Simulation summary

[HISS] Pd2Cu in I4/mmm, (110) surface, 9.6 Å film: calculated band gap = 0.00 eV